Sr<sub>2</sub>YInAg<sub>2</sub>Se<sub>6</sub> (Cm) / DFT (r2SCAN) (remark: doubtful: this method may have relaxed the cell to another structure than the given one) / directionally averaged hole effective mass (harmonic mean) 0.369 m₀
CuAl<sub>3</sub>As<sub>2</sub>S<sub>2</sub> (P-4m2) / TASK / directionally averaged hole effective mass (harmonic mean) 0.788 m₀